Task: estimate the r2SCAN result for a Si substitutional on vanadium in V2MgSr3O9 [#164] (1/6 substitution).
Answer: substitution energy 1.46 eV

Task: estimate the HSE06 result for a Co substitutional on Ni (site 3 of 4) in Ni4PdFe4Mn [#99] (Co doping level: 25%).
Answer: D(E) averaged from about 0.4 eV below to about 0.4 eV above E_F 0.357 states/eV per atom, degree of spin polarisation around E_F -39.33 %, M_tot per cell 20.87 Bohr magnetons and largest atomic spin magnetic moment 4.006 Bohr magnetons

Q: What does PBEsol give for MoTi2Mg [#123]?
A: The D(E) averaged from about 0.2 eV below to about 0.2 eV above E_F is 1.062 states/eV per atom, the average electron speed at the Fermi level is 2.591 10⁵ m/s, the G_Hill is 35.96 GPa, the E_VRH is 96.07 GPa, the C11 is 205.4 GPa and the C12 is 88.25 GPa.

Task: estimate the r2SCAN result for Al8PtPd19 [#5].
Answer: lattice constant a 8.233 angstrom, unit cell dimension b 12.19 angstrom and lattice parameter c 8.287 angstrom

Task: estimate the vdW-DF-cx+SOC result for a (11-20) slab of CeCsS2 [#166] (4.2-Å-thick slab).
Answer: largest atomic spin magnetic moment 0.897 Bohr magnetons and largest magnitude of the atomic orbital moment μ_L 0.742 Bohr magnetons

Task: estimate the r2SCAN result for a Mo substitutional on Y in thortveitite-type Y2Si2O7 (1/6 substitution) (remark: doubtful: two programs disagree under PBEsol).
Answer: largest atomic spin magnetic moment 1.993 Bohr magnetons

Task: estimate the PET-OMat-S (machine-learned potential) result for CuCoMgO3 [#31].
Answer: G_Hill 47.89 GPa, E_VRH 113.6 GPa, Γ-point frequency of the computational cell's topmost phonon branch 518.4 cm^-1, ν_VRH 0.186, longitudinal sound speed in the polycrystalline material 4.821 km s⁻¹ and isotropic aggregate V_S 2.994 km s⁻¹

Task: estimate the HISS result for a (100) slab of MgCaSb [#139] (4.4-Å-thick slab).
Answer: calculated VBM–CBM gap 0.62 eV